Calculated properties

Within DFT (r2SCAN), Gd-155 Mossbauer data on Ba3Gd2IrO9 [P-3m1, No. 164] is found to have an isomer shift against a source in SmPd3 (Gd) of 0.37 mm/s, a quadrupole coupling (Gd) of -0.18 mm/s, a field gradient Vzz (Gd) of -0.41 ×10²¹ V/m² and a field gradient's asymmetry (Gd) of 0.00. The 155Gd Mössbauer spectrum of Ca2GdBiO6 [R3] was studied in DFT (r2SCAN), where its isomer shift against a source in SmPd3 (Gd) equals 0.46 mm/s, its quadrupole coupling (Gd) equals 2.75 mm/s, its field gradient Vzz (Gd) equals 6.26 ×10²¹ V/m² and its field gradient's asymmetry (Gd) equals 0.00. Within r2SCAN+rVV10, the 155Gd Mössbauer spectrum of GdSBr [P21/c] is found to have an isomer shift against a source in SmPd3 (Gd) of 0.56 mm/s, a quadrupole coupling (Gd) of 4.09 mm/s, a field gradient Vzz (Gd) of 9.29 ×10²¹ V/m² and a field gradient's asymmetry (Gd) of 0.78. Gd-155 Mossbauer data on GdPo [P-6m2, No. 187] was studied in r2SCAN+rVV10, where its isomer shift against a source in SmPd3 (Gd) equals 0.61 mm/s, its quadrupole coupling (Gd) equals -1.22 mm/s, its field gradient Vzz (Gd) equals -2.77 ×10²¹ V/m² and its field gradient's asymmetry (Gd) equals 0.00. The 155Gd Mössbauer spectrum of Cs2KGdI6 [Fm-3m] was studied in r2SCAN+rVV10, where its isomer shift against a source in SmPd3 (Gd) equals 0.52 mm/s and its quadrupole coupling (Gd) equals 0.00 mm/s. Within DFT (r2SCAN), Gd-155 Mossbauer data on GdCu5 [P6/mmm, No. 191] is found to have an isomer shift against a source in SmPd3 (Gd) of 0.28 mm/s, a quadrupole coupling (Gd) of 5.19 mm/s, a field gradient Vzz (Gd) of 11.8 ×10²¹ V/m² and a field gradient's asymmetry (Gd) of 0.00. Within DFT (r2SCAN), the 155Gd Mössbauer spectrum of Gd2ZrO5 [Cmcm] is found to have an isomer shift against a source in SmPd3 (Gd) of 0.49 mm/s, a quadrupole coupling (Gd) of 5.38 mm/s, a field gradient Vzz (Gd) of 12.2 ×10²¹ V/m² and a field gradient's asymmetry (Gd) of 0.67. Within DFT (r2SCAN), Gd-155 Mossbauer data on CaGd2B10O19 [C2, No. 5] is found to have an isomer shift against a source in SmPd3 (Gd) of 0.64 mm/s, a quadrupole coupling (Gd) of -6.67 mm/s, a field gradient Vzz (Gd) of -15.2 ×10²¹ V/m² and a field gradient's asymmetry (Gd) of 0.40. Within r2SCAN+rVV10, the 155Gd Mössbauer spectrum of CsGdMgTe3 [Cmcm] is found to have an isomer shift against a source in SmPd3 (Gd) of 0.54 mm/s, a quadrupole coupling (Gd) of 2.74 mm/s, a field gradient Vzz (Gd) of 6.22 ×10²¹ V/m² and a field gradient's asymmetry (Gd) of 0.18. Gd-155 Mossbauer data on CsGd2CuTeS3 [Cmcm, No. 63] was studied in r2SCAN+rVV10, where its isomer shift against a source in SmPd3 (Gd) equals 0.54 mm/s, its quadrupole coupling (Gd) equals 2.33 mm/s, its field gradient Vzz (Gd) equals 5.29 ×10²¹ V/m² and its field gradient's asymmetry (Gd) equals 0.71. Gd-155 Mossbauer data on FrGdW2O8 [C2/c, No. 15] was studied in DFT (r2SCAN), where its isomer shift against a source in SmPd3 (Gd) equals 0.60 mm/s, its quadrupole coupling (Gd) equals 4.96 mm/s, its field gradient Vzz (Gd) equals 11.3 ×10²¹ V/m² and its field gradient's asymmetry (Gd) equals 0.87. Within DFT (r2SCAN), Gd-155 Mossbauer data on NaCl-type GdP is found to have an isomer shift against a source in SmPd3 (Gd) of 0.51 mm/s, a quadrupole coupling (Gd) of -0.07 mm/s, a field gradient Vzz (Gd) of -0.168 ×10²¹ V/m² and a field gradient's asymmetry (Gd) of 0.00.